the francium cobalt chloride Fr₃Co₂Cl₈ [No. 166] was studied in r²SCAN+U+rVV10, where its electrons per atom (filled shells, Co 3d) equals 7.1, its band centre from the Fermi level (filled shells, Co 3d) equals -3.74 eV, its electrons per atom (filled shells, Cl 3p) equals 5.6 and its band centre from the Fermi level (filled shells, Cl 3p) equals -1.83 eV. Within r²SCAN, the potassium copper palladium selenide KCuPdSe₅ [No. 11] is found to have an electrons per atom (filled shells, K 3p) of 6.0, a band centre from the valence band top (filled shells, K 3p) of -13.74 eV, an electrons per atom (filled shells, Cu 3d) of 9.7, a band centre from the valence band top (filled shells, Cu 3d) of -2.10 eV, an electrons per atom (filled shells, Pd 4d) of 9.1 and a band centre from the valence band top (filled shells, Pd 4d) of -2.49 eV. Within r²SCAN, the titanium manganese palladium antimonide Ti₂MnPdSb₂ [No. 160] is found to have an electrons per atom (filled shells, Ti 3d) of 2.9, a band centre from the Fermi level (filled shells, Ti 3d) of -1.68 eV, an electrons per atom (filled shells, Mn 3d) of 5.9, a band centre from the Fermi level (filled shells, Mn 3d) of -2.02 eV, an electrons per atom (filled shells, Pd 4d) of 9.3 and a band centre from the Fermi level (filled shells, Pd 4d) of -4.38 eV. Within r²SCAN+rVV10, La₃NBr₆ [No. 61] is found to have an electrons per atom (filled shells, Br 4p) of 5.3 and a band centre from the valence band top (filled shells, Br 4p) of -2.05 eV. Within r²SCAN+U, the rubidium zinc cobalt fluoride Rb₂ZnCo₃F₁₂ [No. 2] is found to have an electrons per atom (filled shells, F 2p) of 5.7 and a band centre from the valence band top (filled shells, F 2p) of -4.10 eV. C13H19AlCl2N2 [C2/c] was studied in r²SCAN+rVV10, where its electrons per atom (filled shells, N 2p) equals 3.8, its band centre from the valence band top (filled shells, N 2p) equals -3.91 eV, its electrons per atom (filled shells, H 1s) equals 0.7, its band centre from the valence band top (filled shells, H 1s) equals -4.70 eV, its electrons per atom (filled shells, Al 3p) equals 0.8 and its band centre from the valence band top (filled shells, Al 3p) equals -3.41 eV. CuSnAsSe3 [P21/m] was studied in r²SCAN, where its electrons per atom (filled shells, Cu 3d) equals 9.7, its band centre from the valence band top (filled shells, Cu 3d) equals -2.26 eV, its electrons per atom (filled shells, Sn 5s) equals 1.9, its band centre from the valence band top (filled shells, Sn 5s) equals -6.05 eV, its electrons per atom (filled shells, Sn 5p) equals 1.8 and its electrons per atom (filled shells, As 4s) equals 1.9. the magnesium iridium phosphide Mg₂Ir₃P [No. 166] was studied in r²SCAN, where its electrons per atom (filled shells, Ir 5d) equals 8.2, its band centre from the Fermi level (filled shells, Ir 5d) equals -2.94 eV, its electrons per atom (filled shells, P 3p) equals 3.5 and its band centre from the Fermi level (filled shells, P 3p) equals -5.84 eV. Within r²SCAN, the calcium manganese copper germanide CaMnCuGe₂ [No. 119] is found to have an electrons per atom (filled shells, Ge 4p) of 3.6 and a band centre from the Fermi level (filled shells, Ge 4p) of -3.05 eV. Within r²SCAN, the hafnium niobium tin carbide Hf₃NbSn₂C₂ [No. 156] is found to have an electrons per atom (filled shells, Hf 5d) of 3.0, an electrons per atom (filled shells, Nb 4d) of 4.2, a band centre from the Fermi level (filled shells, Nb 4d) of -3.05 eV, an electrons per atom (filled shells, Sn 5s) of 1.4, a band centre from the Fermi level (filled shells, Sn 5s) of -7.94 eV and an electrons per atom (filled shells, Sn 5p) of 2.7. Within r²SCAN+U, U₃F₁₂·H₂O [No. 8] is found to have an electrons per atom (filled shells, U 6d) of 1.1, a band centre from the valence band top (filled shells, U 6d) of -5.70 eV, an electrons per atom (filled shells, U 5f) of 2.5, a band centre from the valence band top (filled shells, U 5f) of -1.12 eV, an electrons per atom (filled shells, O 2p) of 4.9 and a band centre from the valence band top (filled shells, O 2p) of -4.90 eV. silver(I) iodide [No. 186] was studied in r²SCAN+rVV10, where its electrons per atom (filled shells, Ag 4d) equals 9.9, its band centre from the valence band top (filled shells, Ag 4d) equals -3.23 eV, its electrons per atom (filled shells, I 5p) equals 5.4 and its band centre from the valence band top (filled shells, I 5p) equals -2.25 eV. Within r²SCAN, La3Ni2Cu2Si4 [Immm] is found to have an electrons per atom (filled shells, La 5d) of 2.3, a band centre from the Fermi level (filled shells, La 5d) of -2.44 eV, an electrons per atom (filled shells, La 4f) of 0.2, a band centre from the Fermi level (filled shells, La 4f) of -1.92 eV, an electrons per atom (filled shells, Ni 3d) of 8.9 and a band centre from the Fermi level (filled shells, Ni 3d) of -2.07 eV. Within r²SCAN, Ag₃B₆O₁₀I [No. 62] is found to have an electrons per atom (filled shells, Ag 4d) of 9.9, a band centre from the valence band top (filled shells, Ag 4d) of -2.12 eV, an electrons per atom (filled shells, B 2p) of 1.1, a band centre from the valence band top (filled shells, B 2p) of -6.47 eV, an electrons per atom (filled shells, O 2p) of 4.9 and a band centre from the valence band top (filled shells, O 2p) of -4.46 eV. Within r²SCAN, the Ca-Ni-Ga compound Ca₃Ni₄Ga₇ [No. 12] is found to have an electrons per atom (filled shells, Ni 3d) of 9.0, a band centre from the Fermi level (filled shells, Ni 3d) of -1.76 eV, an electrons per atom (filled shells, Ga 4s) of 1.3, a band centre from the Fermi level (filled shells, Ga 4s) of -6.46 eV, an electrons per atom (filled shells, Ga 4p) of 2.4 and a band centre from the Fermi level (filled shells, Ga 4p) of -3.10 eV. Os₂Eu₂Si₂B [No. 12] was studied in r²SCAN, where its electrons per atom (filled shells, Eu 5d) equals 1.7, its band centre from the Fermi level (filled shells, Eu 5d) equals -3.06 eV, its electrons per atom (filled shells, Eu 4f) equals 6.7, its band centre from the Fermi level (filled shells, Eu 4f) equals -0.37 eV, its electrons per atom (filled shells, Os 5d) equals 7.1 and its band centre from the Fermi level (filled shells, Os 5d) equals -2.86 eV.